Calculated properties

At the vdW-DF-C09 level, the (001) surface of W2MoSi6 (C222) (13.2 Å film) (remark: doubtful: it includes the strain energy of another functional's geometry) shows a surface energy σ of 2.5 J/m2. According to DFT (PBE), the (10$\bar{1}$0) surface of Al$_{2}$CNTi$_{4}$ (P$\bar{3}$m1, No. 164) (10.4 Å thin film) has a density of electronic states g(E) within roughly 0.2 eV on either side of the Fermi level of 0.708 states/eV per atom. At the r2SCAN meta-GGA level, ordered Hf$_{0.25}$Zr$_{0.5}$Ti$_{0.25}$N (P2/m, No. 10) shows a unit-cell edge length a of 5.488 angstrom, a b of 3.181 angstrom and a lattice constant c of 5.513 angstrom. At the r2SCAN meta-GGA level, the (010) surface of ordered ZrSi$_{0.5}$Ge$_{0.5}$ (Pmn2$_{1}$, No. 31) (7.0 Å thin film) (remark: doubtful: it includes the strain energy of another functional's geometry) shows a surface energy σ of 2.1 J/m2. At the MACE-MPA-0 (machine-learned potential) level, a neutral Sc vacancy (site 2 of 2) in scandium lead tin oxide (Sc$_{2}$PbSnO$_{6}$) (R3, No. 146) (vs. pure elements, 30 atoms/cell) shows a formation energy of 9.3 eV. According to HSE06 hybrid DFT, a 2D form of ordered BiSbSe$_{0.5}$Te$_{2.5}$ has a calculated max. energy gap near E$_{F}$ of 1.056 eV and a calculated gap between the highest occupied and lowest unoccupied levels of 1.056 eV. According to DFT (PBEsol), the (11-20) surface of NbSiC2 (P63mc) (4.8 Å film) has a nearest-neighbor distance averaged over all atoms of 1.877 angstrom, a z$_{max}$ − z$_{min}$ of the slab's atomic positions of 3.278 angstrom and a minimum distance between any two atoms of 1.793 angstrom. According to PET-OMat-S+D3(BJ) (machine-learned potential), ordered InP$_{0.2}$As$_{0.8}$ (Cm, No. 8) has a polycrystalline shear modulus in the Voigt-Reuss-Hill approximation of 26.50 GPa, a Hill-averaged Young's modulus of 68.59 GPa, a Hill-averaged Poisson ratio of 0.294 and a Vickers hardness (empirical model) of 4.001 GPa.